r2SCAN on HSE06 geometries run on diamond cubic Si (Fd-3m), Au on Si's site next to Sb on Si's site, charge 0, spin 1, about C3v symmetry, nucleus: Si with 4 Si at 2.36 Å, 5.9 Å from the atom with the most spin, mean of 6 alike (remark: the ground state is unsure) finished: net spin on the atom (in its Voronoi cell) = 0.035 electrons
DD-PBE0 on HSE06 geometries run on ferroelectric orthorhombic HfO2, magnesium substitutional on hafnium, charge -1, spin 1/2, about C1 symmetry, nucleus: Hf with 7 O at 2.02 to 2.26 Å, 2.26 Å from the atom with the most spin (remark: this charge is never the stable one; the electron may be partly the host's own) finished: net spin on the atom (in its Voronoi cell) = -0.011 electrons